Task: estimate the HSE06 on r2SCAN geometries result for an O atom (neighbours Zn at 1.92 Å (which has 4 O), Zn at 1.98 Å (4 O), In at 2.06 Å (5 O); 2.48 Å from the defect) at interstitial H (charge 0; as H on metal; nearest metals Zn at 1.7 Å, Zn at 1.7 Å, Zn at 2.4 Å, Zn at 2.5 Å and Zn at 2.9 Å) in amorphous In-Zn oxide (In:Zn = 1:5) (remark: a learned potential made the glass; the structure isn't a minimum in HSE06; this form is never the stable one in HSE06).
Answer: ¹⁷O isotropic hyperfine coupling constant -27.6 MHz, principal ¹⁷O HFCC (smallest in magnitude) -6.6 MHz, principal ¹⁷O hyperfine coupling constant of intermediate magnitude -6.9 MHz and ¹⁷O hyperfine tensor eigenvalue of greatest magnitude -69.1 MHz

Task: estimate the PBE0-D3(BJ) result for the gas-phase reaction AsH2(OMe) → AsH + MeOH (remark: not checked against measurements; the products need a change of spin).
Answer: enthalpy of activation, ΔH‡, at T = 298 K for one step 206.0 kJ mol⁻¹ and entropy of activation at 298 K and 1 bar (one step) 6 J/(mol K)

Q: What does r2SCAN on r2SCAN+rVV10 geometries give for an Al atom (in C4H10AlO4; bonded to O and C, and to 2 O of the surface) of the adsorbed product of the step O-AlMe(OiPr)* + O3 → O-Al(OiPr)(CH2-OOOH)* (earlier: AlMe2(OiPr) monomer binds at O-H and loses Me as CH4) on α-cristobalite SiO2(101) with 4.9 single silanols per nm² (coverage 0.61 per nm²) (remark: the product may have lower forms)?
A: The Al Bader charge (ground state) is 2.43 e, the final-state partial charge on Al from Bader analysis, including the charge of the core hole is 2.78 e and the Bader electrons gained by the adsorbate upon core-hole creation (overestimates the charge transfer) is 0.24.

Task: estimate the r2SCAN+rVV10//rev-vdW-DF2 result for the elementary step CH$_3$C(O)CH$_2$O* + O* → CH$_2$C(O)CH$_2$O* + OH* on Cu(111) (remark: the same calculation in rev-vdW-DF2 missed its lab check).
Answer: activation energy E$_a$ (reference: reactants adsorbed separately) 0.36 eV

Task: estimate the r2SCAN on r2SCAN+rVV10 geometries result for a Si atom (in ClH2Si; bonded to 2 H and Cl, and to O of the surface) of the adsorbed product of the step O-H* + SiH2Cl2 → O-SiH2Cl* + HCl on hydroxylated wurtzite ZnO(0001), with 5.6 bridging OH per nm² (coverage 0.92 per nm²) (remark: the slab has an unscreened polarization field; the product may have lower forms).
Answer: Si Bader charge (ground state) 2.83 e, final-state partial charge on Si from Bader analysis, including the charge of the core hole 2.29 e and Bader electrons gained by the adsorbate upon core-hole creation (overestimates the charge transfer) 0.35

Q: What does PBEsol on r2SCAN+rVV10 geometries give for a free-standing (111) film of 8 cation layers cut from monoclinic (P21/c) ZrO2 (with 4 H2O taken up on each face per 49 Å² cell) (remark: not checked against measurements)?
A: The formation energy relative to monoclinic P21/c bulk and gas-phase H$_2$O at 0 K is -44.4 meV per cation.

Task: estimate the B3LYP-D4/C-PCM result for the second transition state in the aqueous cleavage of the Si-N bond of Si(NHSiH3)F2-NHSiH3 (a cluster model of silicon nitride) by water (helped by H3PO4) (3 further explicit waters, etchant at 1 mol/L, associative path; at this point: 2 H transfers).
Answer: Si–N_LG distance (LG: leaving group) 1.732 angstrom and imaginary frequency (absolute value) 592 cm-1

Task: estimate the r2SCAN+rVV10 result for iPrOH adsorbed on 4H-SiC(0001), with one OH on each top Si atom (coverage 1.02 per nm², intact) (remark: not checked against measurements; an idealized termination).
Answer: electronic adsorption energy ΔE$_{ads}$, exothermic negative -0.60 eV

Q: What does HSE06 on r2SCAN geometries give for a Zn atom (neighbours O at 1.86, 1.94, 2.14 and 2.17 Å; H at 1.76 Å; nearest metal Zn at 2.87 Å; 1.76 Å from the defect) at interstitial H (charge 0; as H on metal; nearest metals Zn at 1.8 Å, Ga at 3.1 Å, Zn at 3.2 Å, In at 3.2 Å and In at 3.3 Å) in low-density amorphous InGaZnO$_4$ (5.24 g/cm³) (remark: a learned potential made the glass; the isotropic part lacks core polarization; this form is never the stable one in HSE06)?
A: The ⁶⁷Zn isotropic hyperfine parameter A$_{iso}$ is -82.0 MHz, the ⁶⁷Zn HFC tensor principal value of least magnitude is -62.0 MHz, the intermediate-magnitude principal value of the ⁶⁷Zn hyperfine tensor is -84.0 MHz and the largest-magnitude principal value of the ⁶⁷Zn hyperfine tensor is -101 MHz.

Task: estimate the r2SCAN+rVV10//rev-vdW-DF2 result for SiHCH$_3$ adsorbed on C54-TiSi$_2$(111) with Si termination (remark: the same calculation in rev-vdW-DF2 missed its lab check).
Answer: formation energy w.r.t. CH$_4$(g) + SiH$_4$(g) + H$_2$(g) -0.18 eV

Q: What does rev-vdW-DF2 give for sapphire (Al$_2$O$_3$) (remark: not checked against measurements)?
A: The heat of formation is -3.21 eV atom⁻¹.
In the lab, it shows a formation enthalpy of -1670 kJ/mol (corundum, 293 K).

Q: What does r2SCAN ΔSCF on r2SCAN+rVV10 geometries give for an O atom (bonded to H and Si, and to Ru of the surface) of intact adsorbed SiMe3(OH) on bare (110) face of RuAl (coverage 1.00 per nm²) (remark: not checked against measurements)?
A: The core-level O 1s binding-energy shift (relative to O bonded to H and Si in gaseous SiMe3(OH), after adding the adsorbate-free surface's work function) is -0.69 eV, the initial-state part of the O 1s shift (relative to O bonded to H and Si in gaseous SiMe3(OH), after adding the adsorbate-free surface's work function) is 2.09 eV and the final-state (screening) part of the O 1s shift (relative to O bonded to H and Si in gaseous SiMe3(OH), after adding the adsorbate-free surface's work function) is -2.78 eV.

Task: estimate the r2SCAN+rVV10 result for the antipolar Pbca phase of ZrO$_2$ with Fe substituted on 6.25% of the cation sites and 1.56% of the O sites vacant for charge compensation (stress-free, one quasi-random Zr30Fe2O63 cell) (remark: not checked against measurements).
Answer: shortest edge length of the pseudo-cubic unit cell 5.026 angstrom, intermediate edge length of the pseudocubic cell 5.085 angstrom and longest cell edge in the pseudocubic setting 5.240 angstrom

Q: What does r2SCAN+rVV10 give for AlEt3 adsorbed on bare θ-TaN(0001), ending in Ta (coverage 1.12 per nm², intact) (remark: this method missed its lab check; counts from the monomer, though the vapour can be largely dimers; the surface is metastable, as it has a lower form)?
A: The electronic adsorption energy ΔE$_{ads}$, exothermic negative is -3.08 eV.

Q: What does r2SCAN+rVV10 give for tetragonal P42/nmc Hf$_{0.5}$Zr$_{0.5}$O$_2$ with Si substituting 6.25% of the cations (clamped to the polar phase's (111) plane at 0% biaxial strain, in its own lowest orientation, one quasi-random Hf15Zr15Si2O64 cell) (remark: this method missed its lab check; the tetragonal cell is distorted, and is tetragonal only on average)?
A: The relative energy (polar Pca2_1 film = 0) is -22.0 meV per formula unit.

Task: estimate the a collision-limit estimate on ωB97M-V//PBE0-D3(BJ) result for the gas-phase reaction [ZnCl(SMe)]2 → 2 ZnCl(SMe) (remark: not checked against measurements).
Answer: upper-bound log10 k(p→∞) at 200 °C, with k in s⁻¹ 5.0, upper-bound log10 k(p→∞) at 300 °C, with k in s⁻¹ 7.5 and upper-bound log10 k(p→∞) at 400 °C, with k in s⁻¹ 9.3